Computed values

crystal; space group; system; functional; remark; ionization potential (IP) [eV]
Ge₇Si₂₅(001); P1; outermost layer GeSi₃, subsurface GeSi₃ and 4 Si, from the bulk band edges; DFT-r2SCAN; -; 4.98
GdMoO4; I41/amd; (101) surface, ending in Gd over 2 O, from the bulk band edges; r2SCAN+U; -; 3.11
dittmarite-type KNiPO₄·H₂O(010); -; outermost layer K, subsurface O, from the bulk band edges; r2SCAN+U; -; 4.73
ordered In₀.₂₅Al₀.₇₅P(210); P-43m; outermost layer In (out of InAl), subsurface P, half a plane of Al and P, from the bulk band edges; DFT-HSE06; -; 5.39
CsNH₂SO₃(100); P2₁/c; outermost layer O, subsurface Cs, from the bulk band edges; DFT-r2SCAN; -; 6.50
MgB₇(010); Imma; outermost layer 2 Mg, subsurface B, from the bulk band edges; DFT-r2SCAN; -; 4.25
Sr3LaRhO6; R-3c; (01-12) surface, ending in half a plane of SrLa over O, from the bulk band edges; DFT-HSE06; The ionisation energy lies outside the usual range, so it may be wrong; 2.27
TbCrTeO6; P-31c; (10-10) surface, ending in Cr (out of CrTe) over half a plane of O, half a plane of O, Te (out of CrTe) and Tb2O4, from the bulk band edges; DFT-HSE06; 4f levels left out; 6.76
CdLuCsTe₃(021); Cmcm; outermost layer half a plane of Lu, subsurface Te, from the bulk band edges; r2SCAN+rVV10; -; 4.09
KYGeS4; P21; (001) surface, ending in K over S, from the bulk band edges; r2SCAN+rVV10; -; 4.36
Al2TiO5; Cmc21; (010) surface, ending in O over O and Ti, from the bulk band edges; DFT-r2SCAN; -; 8.62
Y₂Se₃(001); Fddd; outermost layer YSe₂, subsurface Y₂Se₂, from the bulk band edges; r2SCAN+rVV10; -; 5.32
Sn₂IF₃(100); Cmcm; outermost layer half a plane of Sn₂IF₃, subsurface Sn₂IF₃, from the bulk band edges; DFT-r2SCAN; -; 5.59
CdCuAgSiSe₄(001); I-4; outermost layer Cu (out of AgCu), subsurface 2 Se, from the bulk band edges; DFT-HSE06; -; 5.53
BiGd₃O₇(010); P-1; outermost layer 3 O, subsurface Gd, from the bulk band edges; DFT-r2SCAN; -; 6.05
CsNb(PO4)2; C2/m; (101) surface, ending in O over O and 2 O, from the bulk band edges; DFT-HSE06; -; 8.78
BaZn2Si2O7; Cmcm; (001) surface, ending in half a plane of Zn over 2 O, from the bulk band edges; DFT-HSE06; -; 7.24
Ga2SbP; I-42d; (101) surface, ending in Sb over Ga, from the bulk band edges; DFT-HSE06; -; 4.70
InCrO4F; C2/m; (20-1) surface, ending in O over F, from the bulk band edges; DFT-HSE06; -; 9.17
LiPN₂(101); I-42d; outermost layer half a plane of N, subsurface Li, from the bulk band edges; DFT-HSE06; -; 6.15
ordered Sr₀.₅Ca₀.₅O(100); I4₁/amd; outermost layer SrCaO₂, subsurface SrCaO₂, from the bulk band edges; DFT-HSE06; -; 4.65
BaCuSe₂O₆(100); Pmn2₁; outermost layer Cu, subsurface 2 O, from the bulk band edges; DFT-HSE06; -; 7.27
YAgC₂O₆(11-1); C2/c; outermost layer O, subsurface CO, O, Ag, O and YCO₂, from the bulk band edges; DFT-r2SCAN; -; 8.26
CaP₇(10-1); P2₁/c; outermost layer Ca, subsurface 2 P, from the bulk band edges; DFT-HSE06; -; 4.65